DFT results

Crystal	Case	Theory	Remark	Initial-state O 1s core-level binding energy shift relative to the O average in the defect-free film [eV]	Initial-state oxygen 1s core-electron binding energy minus that of the same atom without the defect [eV]
amorphous InGaZnO4	O atom (bonded to 1 In, 1 Ga and 2 Zn; to 1 In, 2 Ga and 1 Zn without the defect; 3.55 Å from the defect) at interstitial H (charge +1; as a hydroxyl; nearest metals Ga at 2.5 Å, In at 2.6 Å, In at 2.7 Å, In at 2.9 Å and Ga at 2.9 Å)	DFT-r2SCAN	not checked against measurements; a learned potential made the glass; includes a lasting rearrangement of the glass; without the cell's charged background, about 0.2 eV higher per unit of positive charge; with the core hole its sign may differ	-0.32	-0.08
amorphous phase of In-Ga-Zn-O with 4:2:3 cation stoichiometry	O atom (bonded to 1 In, 1 Ga and 2 Zn; 3.80 Å from the defect) at interstitial H (charge +1; as a hydroxyl; nearest metals Ga at 2.5 Å, In at 2.5 Å, In at 2.6 Å, Ga at 2.7 Å and In at 2.8 Å)	DFT-r2SCAN	not checked against measurements; a learned potential made the glass; without the cell's charged background, about 0.2 eV higher per unit of positive charge; with the core hole its sign may differ	0.14	0.05